Simulation summary

We ran r2SCAN+rVV10 on the reaction Te (adatom) + As (top layer) → Te (top layer) + As (adatom) (an adatom's exchange into the top layer) on clean AlAs (110) (1.36 nm² cell) (remark: not checked against measurements) and found that its ΔE_rxn is 0.22 eV and its best-site reaction energy to the product, among the sites sampled is 0.15 eV. When the reaction Ir(EtCp)(cod)* + O* → Ir(cyclo[C(CH2CH2)CHCHCHCH])(cod)* + OH* on Ir(100) (cod: 1,5-cyclooctadiene) is calculated with optB88-vdW//rev-vdW-DF2 (remark: this method puts whole depositions too far uphill; an adsorbate's ring lies on the surface, and has nearly left its metal), the reaction energy for separately adsorbed reactants and products is -3.20 eV. We ran RPBE//rev-vdW-DF2 on the reaction Si3H8* → SiH3SiH2SiH2* + H* on Ru/Si-terminated CsCl-type RuSi(110) precovered with 7.2 Cl per nm² (0.97 nm² cell) (remark: not checked against measurements; the surface itself rearranges; the layer rearranges into a higher form than its reference, and a lower one may exist; it may split as it lands) and found that its reaction energy for separately adsorbed reactants and products is 1.34 eV. When the reaction Si-CH3 + HBr → Si-Br + CH4 of one molecule with one Si-CH3 bond in amorphous organosilicate dielectric (SiCOH) containing one -CH3 group per silicon atom (simulated as Si22C22O33H66) (at one 1.84 Å bond picked as typical, with the attacked Si bonded to O at 1.63, O at 1.63, O at 1.63 and C at 1.84 Å, and the leaving C to 3 H and 1 Si at angles of 111°, 111° and 111° to the bond) is calculated with r2SCAN on r2SCAN+rVV10 geometries (remark: the same calculation in r2SCAN+rVV10 missed its lab check on reaction energies; the glass is a bond-switching model), the ΔEr (free gas + empty glass → reacted glass + free gaseous byproduct, < 0 if favorable) is -1.00 eV.